One HF molecule in hydrogenated amorphous carbon (a-C:H, 36 at.% H, C96H54 cell) (bottleneck in one amorphous cell, ringed by 27 C atoms, centred 1.53 Å from the closest atom of the unperturbed matrix, shortest contact d(H–H) = 1.69 Å) was studied in r2SCAN+rVV10 (remark: the glass is a bond-switching model), where its length of the activated jump equals 3.9 Å, its Δr_max of the glass atoms (initial to final state of the jump) equals 0.5 Å, its single-hop migration barrier from the shallower site (coarser settings) equals 0.48 eV and its activation energy for that single hop out of the deeper well (coarser computational settings) equals 0.87 eV.
the gas-phase dissociative ionization e⁻ + SiF(OMe)3 → Si(OMe)3 + F⁺ + 2 e⁻ was studied in ωB97M-V//ωB97X-D3(BJ) (remark: not checked against measurements), where its thermochemical reaction threshold ΔE(0 K) equals 24.53 eV.
CH on Si-terminated TaSi2(10-12) was studied in RPBE//rev-vdW-DF2 (remark: the same calculation in rev-vdW-DF2 missed its lab check), where its ΔEf [CH4(g)/H2(g) reference] equals 1.11 eV.
a bilayer of α-In2Se3 (fourfold side down) on α-In2Se3 (fourfold side up) sliding from AcBbA BcCaB to AcBbA CaAbC stacking (at -4% biaxial strain, sites lettered from the bottom, anions in capitals) was studied in DFT-LDA (remark: not checked against measurements), where its 2D elastic stiffness constant C11 of the monolayer equals 90.8 N/m and its 2D elastic stiffness constant C12 of the monolayer equals 42.9 N/m.
an intralayer S interstitial in free-standing monolayer GaS was studied in HSE06 hybrid DFT, where its q at EF = E_VBM + Eg/2 equals 0.00 e and its sole stable charge state equals 0.00 e.
Within r2SCAN on HSE06 geometries, Ru on Hf's site in monoclinic HfO2 [P21/c] (charge 0, spin 1, about C1 symmetry, nucleus: O with 3 Hf at 2.15 to 2.28 Å and 1 Ru at 2.19 Å, 2.19 Å from the atom with the most spin) (remark: in a test radical the isotropic part was over 25% off the all-electron value) is found to have an isotropic hyperfine parameter a for ¹⁷O of -6.22 MHz and a ¹⁷O anisotropic hfi parameter (A∥ − a)/2 of -2.16 MHz.
Within rev-vdW-DF2, an antiparallel-stacked HfS2 bilayer (interlayer sliding, AbC AcB → AbC BaC) (under -2% biaxial strain, stacking listed bottom to top, anions in uppercase) (remark: not checked against measurements; sensitive to the choice of valence shells) is found to have a shear domain wall energy (Frenkel-Kontorova model) of 0.668 eV/nm, a tensile domain wall energy γDW from the Frenkel-Kontorova model of 1.060 eV/nm and a tensile domain wall width (Frenkel-Kontorova model) of 7.73 nm.
Within r2SCAN+rVV10, the reaction N-H* + HfCl4 → N-HfCl3* + HCl on β-Si3N4(0001) with Si-H and NH surface densities of 6.0 and 6.0 nm⁻² (1.50 nm² supercell) (remark: not checked against measurements; the gaseous product is hardly bound there) is found to have a reaction energy with the products still adsorbed, referenced to the separated reactants of 0.78 eV.
the gas-phase dissociative ionization e⁻ + Si(OH)(OtBu) → Si(OH)⁺ + OtBu + 2 e⁻ was studied in ωB97M-V//ωB97X-D3(BJ) (remark: not checked against measurements), where its thermochemical reaction threshold ΔE(0 K) equals 11.32 eV.
HCHO adsorbed on α-quartz SiO2(0001) with 9.7 geminal silanols per nm² (coverage 0.70 per nm², intact) was studied in r2SCAN+rVV10 (remark: at best metastable, as a reacted form is lower in r2SCAN+rVV10), where its surface deformation energy equals 0.19 eV, its adsorbate preparation energy equals 0.01 eV, its interaction energy of the deformed adsorbate and surface equals -0.59 eV, its non-local dispersion part of the adsorption energy equals -0.12 eV, its zero-point energy change upon adsorption (ΔZPE) equals 0.06 eV and its ω_max of the adsorbate (harmonic) equals 2998 cm-1.
Within r2SCAN-D4//ωB97X-D3(BJ), the gas-phase ion-pair formation e⁻ + AlH2(iPr) → AlH(iPr)⁺ + H⁻ + e⁻ (remark: not checked against measurements) is found to have a thermochemical reaction threshold ΔE(0 K) of 9.30 eV.
the gas-phase dissociative ionization e⁻ + Ti(SiH3)(OMe)3 → Ti(OMe)3 + SiH3⁺ + 2 e⁻ was studied in r2SCAN-D4//ωB97X-D3(BJ) (remark: not checked against measurements), where its thermochemical reaction threshold ΔE(0 K) equals 10.44 eV.
the reaction CoCl2(g) + H2O(g) → Co(s) + 1/2 O2(g) + 2 HCl(g) was studied in rev-vdW-DF2 (remark: this method missed its lab check, putting depositions too far uphill), where its ΔEel for the reaction equals 0.93 eV, its reaction Gibbs energy at 200 °C with all gaseous species at partial pressures of 1 bar equals 0.66 eV, its reaction Gibbs energy at 300 °C with all gaseous species at partial pressures of 1 bar equals 0.64 eV and its reaction Gibbs energy at 400 °C with all gaseous species at partial pressures of 1 bar equals 0.61 eV.
a T-phase (P42/nmc) Hf0.5Zr0.5O2 (110) film with 6 layers of metal ions and vacuum on both sides (orientation given in the axes of a 3.6 × 3.6 × 5.2 Å cell, Hf planes alternating with Zr planes, 2 HF per surface, in-plane cell area 26 Å²) was studied in r2SCAN on r2SCAN+rVV10 geometries (remark: not checked against measurements; it may have no barrier to the lower form; only metastable), where its surface formation energy (mean of both faces, relative to the crystal and free HF at 0 K) equals -1.11 J/m2, its formation energy relative to monoclinic P21/c bulk and gas-phase HF at 0 K equals -188.4 meV per cation and its ΔE_ads per HF vs. the bare slab (exothermic if negative) equals -2.479 eV.
Within transition-state theory on r2SCAN+rVV10, one HF molecule in BPSG with an atomic ratio B:P:Si = 3:2:14 (modeled as Si28B6P4O75) (one cell's bottleneck, ring composition 9 Si, 2 B, 2 P, 13 O, center 2.33 Å from the nearest unperturbed host atom, shortest guest–host distance 1.65 Å (H–O)) (remark: not checked against measurements; the glass is a bond-switching model; may hold only below about 10^1 Pa; for the intact gas, which may also react with the glass; uncertain by an order of magnitude or more; a real film may be far more permeable) is found to have a decimal logarithm of the permeability P (mol m⁻¹ s⁻¹ Pa⁻¹) of that simulation cell in the dilute-gas limit at 25 °C of -12.3.
An H atom (of a hydroxyl; nearest O at 0.989 and 1.92 Å; its O has Ga at 1.95 Å (which has 4 O), In at 2.40 Å (6 O), In at 2.58 Å (6 O)) at interstitial H (charge -1; as a hydroxyl; nearest metals Ga at 2.4 Å, In at 2.8 Å, In at 3.0 Å, In at 3.1 Å and In at 3.1 Å) in amorphous 10:1:1 indium-gallium-zinc oxide was studied in LAK on r2SCAN geometries (remark: such values missed their lab check, which had only other elements; a learned potential made the glass; metals trap two of the electrons, and in HSE06 such forms are almost never as stable as charge +1; includes a lasting rearrangement of the glass), where its ²H C_Q equals 0.228 MHz and its asymmetry parameter η of the electric field gradient tensor equals 0.10.
Within a collision-limit estimate on r2SCAN-D4//PBE0-D3(BJ), the gas-phase reaction In(NEt2)3 → In(NEt2)2 + NEt2 (remark: not checked against measurements) is found to have a log10 k∞ (s⁻¹), upper bound, 200 °C of 0.1, a log10 k∞ (s⁻¹), upper bound, 300 °C of 3.7 and a log10 k∞ (s⁻¹), upper bound, 400 °C of 6.3.
atomic O adsorbed on fluorinated hexagonal La2O3(0001), with 15.0 F per nm² (0.83 adsorbates per nm²) was studied in r2SCAN+rVV10 (remark: the clean slab may have lower forms; one of several forms of this termination; the surface is metastable, as it has a lower form; a bond of the surface opens), where its shortest bond from adsorbate O to surface La equals 2.49 Å and its shortest adsorbate O–surface O bond length equals 1.48 Å.
Within HSE06 hybrid DFT, the point defect Sb_N in gallium nitride (GaN) (total magnetic moment 1 μB for q = +1 and 0 μB for q = 0) (remark: such barriers missed their lab check, and real ones can be far lower) is found to have a classical barrier to electron trapping by the defect in charge state +1, from configuration-coordinate curves of 1.24 eV, an electron capture barrier from Marcus theory (initial charge state +1) of 1.56 eV and a ΔEb for h⁺ capture (Marcus), initial charge state 0 of 0.11 eV.
Within rev-vdW-DF2//r2SCAN+rVV10, the reaction Ru(cymene)(chd) → Ru(cymene)* + chd* (Ru(cymene)(chd) = (1,3-cyclohexadiene)(p-cymene)ruthenium) at a full inhibitor layer of acetic acid (bound by AcOH → C2H3O2* + ½ H2; 7.6 per nm²) on bare (0001) face of ruthenium (1.57 nm² supercell) (remark: not checked against measurements; a surface atom is drawn up, over an unknown barrier; from a constrained structure, not a true saddle; the inhibitors move aside, over an unknown barrier) is found to have a transition-state energy relative to the separated reactants of 6.69 eV, an activation barrier from the adsorbed state of 7.17 eV and a transition-state energy difference between the inhibited and uninhibited surfaces (inhibited − uninhibited, each at its best site) of 8.90 eV.
Within r2SCAN-D4//PBE0-D3(BJ), the gas-phase reaction SnMe3(NEtMe) → SnMe2(NEtMe) + Me is found to have a reaction enthalpy for bond cleavage at 298 K of 242.2 kJ/mol.
the gas-phase dissociative ionization e⁻ + MgMe(NH2) → Mg(NH2)⁺ + CH3 + 2 e⁻ was studied in CCSD(T)//ωB97X-D3(BJ) (remark: not checked against measurements), where its thermochemical reaction threshold ΔE(0 K) equals 9.83 eV.
the reaction of [In(H2O)6]³⁺ with CH2N5⁻ in water to give [In(CH3N5)(OH)(H2O)4]²⁺ and H2O (ligand, in any protonation state: 5-aminotetrazolate) was studied in PBE0-D3(BJ)/SMD//B3LYP-D4 with no outer waters (remark: the same calculation in ωB97M-V/SMD missed its lab check; the method's mean absolute error on like measurements is 8.8 log units), where its common logarithm of the equilibrium binding constant at 25 °C equals 13.8.
Within r2SCAN meta-GGA, an O atom (bonded to 1 In and 3 Zn; 2.54 Å from the defect) at an O vacancy (charge +2; the missing O was bonded to 1 In and 3 Zn; nearest metals Zn at 2.1 Å, In at 2.2 Å, Zn at 2.7 Å, Zn at 2.8 Å and Ga at 3.3 Å) in amorphous InGaZnO4 of low density (5.53 g/cm³) (remark: not checked against measurements; a learned potential made the glass; without the cell's charged background, about 0.2 eV higher per unit of positive charge; with the core hole its sign may differ) is found to have an initial-state O 1s binding energy relative to the average for oxygen in the defect-free film of 0.92 eV and an initial-state contribution to the O 1s binding energy shift, referenced to the same atom with no defect present of 0.66 eV.